[r2SCAN-L] RhNiCu2 in Pmm2: theoretical E_gap = 0.00 eV
[SCAN+rVV10] PbGe8C in R3m: formation energy = 0.38 eV/atom
[HSE06] CuAl7 in Fm-3m, constrained to the AgAl7 lattice (remark: doubtful): near-Fermi-level density of states (DOS, window half-width ≈ 0.2 eV) = 0.301 states/eV per atom
[HSE03+SOC] SrZnGa in Imm2: theoretical E_gap = 0.00 eV
[PET-MAD-S 1.6 (machine-learned potential)] TaNbBi2 in Pmm2, (010)-plane biaxial strain: +2% (remark: without LO-TO splitting): maximum zone-center phonon frequency (no LO-TO splitting) = 221 cm⁻¹
[rev-vdW-DF2] Hg3ZnSeTe3 in Pmm2, (001)-plane biaxial strain: +0.8%: energy relative to the unstrained structure = 0.344 meV per atom, mean biaxial stress (tension positive) = 0.280 GPa
[PBEsol] BaPdCuSi in R3m: cell volume per atom = 21.5 Å³/atom
[r2SCAN+SOC] La4Cu3Zn in P4/mmm, external pressure of 8 GPa: cell volume per atom = 22.1 Å³/atom
[r²SCAN] Rh5Cd in P4/mmm, +2.4% uniaxial strain along [110]: near-Fermi-level density of states (DOS, window half-width ≈ 0.2 eV) = 1.300 states/eV per atom, energy relative to the unstrained structure = 6.421 meV per atom, uniaxial stress σ (positive in tension) = 5.731 GPa
[DD-r2SCANH] Sr2MgSb2 in Cmc21: theoretical smallest direct gap = 1.994 eV
[PBEsol] PdZn2 in P4/mmm: Debye temperature ΘD from the average sound velocity = 256.4 K
[LDA] SiGe in P-6m2, +1.2% shear strain between [0001] and [11-20]: energy relative to the unstrained structure = 0.455 meV per atom, τ = 0.586 GPa
[PBEsol] SrMg7O8 in P3m1: electron effective mass m* = 0.34 m_e
[PBEsol] Pd2Si in Fm-3m: mass density = 8.847 g/cc, average nearest-neighbour interatomic distance = 2.449 Å, lattice constant a = 5.656 Å, average distance from the Pd site to its 10 nearest neighbors = 2.676 Å; vs experimental value: Pd2Si (Fe2P type, P-62m): density = 9.589 g/cm³ (X-ray density)
[HSE06+D3(BJ)] IF5 in Cmc21 (remark: without LO-TO splitting): maximum zone-center phonon frequency (no LO-TO splitting) = 712 cm⁻¹
[PBEsol] GaAl4P2As3 in I-4m2, -1.5% strain applied along the [110] axis: static dielectric constant κ = 11.6